Simulation summary

Q: What does r2SCAN+rVV10 give for layered hexagonal phase of Al0.75Sc0.25N containing calcium at 4.17% and hafnium at 4.17% of the cation sites, constrained to stay flat (zero external stress, random alloy modelled by one Al32Sc12Hf2Ca2N48 SQS)?
A: The effective coordination of Ca atoms is 4.9, the average bond length of Ca is 2.252 Å, the effective coordination of N atoms is 4.5 and the average bond length of N is 2.014 Å.

Task: estimate the r2SCAN+rVV10 result for perovskite CaTiO3 with 2 Nd for Ca and 2 Al for Ti in 8 formula units (one quasi-random cell, stress-free, space group Pm) (remark: not checked against measurements).
Answer: Ca-site ECoN 8.1, greatest distance of any Ca atom from its ideal site 0.28 Å, average Ti bond length 1.946 Å, shortest Ti–ligand distance 1.887 Å, Ti-site ECoN 5.9 and greatest distance of any Ti atom from its ideal site 0.07 Å